Hf₂GeSiO₈ (space group Cmm2), +3.6% shear strain between [001] and [100]
functional: DFT (r2SCAN)
hole mass (harmonic mean over directions): 2.036 m_e
energy relative to the unstrained cell: 5.418 meV/atom
shear stress: 4.619 GPa

SnGeSi₂O₈ (space group P1), +1% biaxial strain in the (001) plane
functional: DFT-PBE
lattice constant a: 5.198 Å
lattice constant b: 5.209 Å
lattice constant c: 7.397 Å
density: 3.113 g/cm³
mean distance to the nearest neighbour: 1.691 Å
shortest distance from Sn to its first shell of neighbours: 1.954 Å

Sn3Pb3Si2 (space group P3m1), -1% uniaxial strain along [1-100]
functional: MACE-MPA-0 (machine-learned potential)
energy relative to the unstrained cell: 0.407 meV/atom
uniaxial stress, positive in tension: -0.388 GPa

Al3P2As (space group P3m1)
functional: WC
calculated band gap: 1.20 eV

trigonal Te, at 1.5 GPa
functional: PBE+D3(BJ)
lowest optical phonon at the zone centre (negative if imaginary): 82.54 cm⁻¹

CdZn₄S₄Se (space group R3m), -3.6% uniaxial strain along [11-20]
functional: DFT-PBEsol
energy relative to the unstrained cell: 7.218 meV/atom
uniaxial stress, positive in tension: -2.983 GPa

Pb₂TiHfO₆ (space group Amm2)
functional: DFT-PBEsol
lattice constant a: 4.018 Å
lattice constant b: 7.985 Å
lattice constant c: 8.248 Å
density: 9.247 g/cm³
mean distance to the nearest neighbour: 2.041 Å
shortest distance from O to its first shell of neighbours: 1.790 Å

CdZn₂Te₃ (space group C222)
functional: PET-OMat-S (machine-learned potential)
remark: without LO-TO splitting
highest zone-center phonon frequency: 176 cm⁻¹

Cs₂TlBiBr₆ (space group Fm-3m), -0.8% biaxial strain in the (001) plane
functional: DFT-PBE
hole mass (harmonic mean over directions): 0.175 m_e
energy relative to the unstrained cell: 0.720 meV/atom
mean in-plane stress, positive in tension: -0.300 GPa

1T-SnSe₂, +2.4% biaxial strain in the (0001) plane
functional: PET-OMAD-S+D3(BJ) (machine-learned potential)
remark: doubtful: it relaxed to a cell whose proportions differ from the given one's by over 8%; without LO-TO splitting
highest zone-center phonon frequency: 216 cm⁻¹

NiZnTi2O6 (space group R3), -3% uniaxial strain along [1-100]
functional: SevenNet-0 (machine-learned potential)
volume: 10.4 Å³ per atom

RbCl (space group Pm-3m), +1% biaxial strain in the (110) plane, other dimensions held
functional: GW (G0W0 from LDA)
calculated band gap: 7.64 eV
experimental value: unstrained RbCl (NaCl type, Fm-3m): band gap = 8.2 eV

SrZrO₃ (space group Pm-3m), on the lattice of SrRuO3
functional: CHGNet 0.3.0 (machine-learned potential)
shear modulus (Hill average): 82.23 GPa
Young's modulus (Hill average): 226.3 GPa
elastic constant C11: 583.0 GPa
elastic constant C12: 164.1 GPa
elastic constant C44: 38.72 GPa
Poisson's ratio (Hill average): 0.376
experimental value: unstrained SrZrO3 (Pnma): Poisson's ratio = 0.25; unstrained SrZrO3 (perovskite, Pnma): Young's modulus = 170 GPa

Cd8Se7Te (space group C2/m)
functional: rev-vdW-DF2
remark: doubtful: it includes the strain energy of another functional's geometry
formation energy: -0.45 eV per atom

Sc₂PCl₃ (space group P4/mmm), +3% uniaxial strain along [110]
functional: PET-MAD-S 1.6 (machine-learned potential)
energy relative to the unstrained cell: 6.897 meV/atom
uniaxial stress, positive in tension: 3.179 GPa

Sb₂Te₃ (space group R-3m), +1% biaxial strain in the (0001) plane
functional: PET-OMat-S+D3(BJ) (machine-learned potential)
energy relative to the unstrained cell: 0.650 meV/atom
mean in-plane stress, positive in tension: 0.318 GPa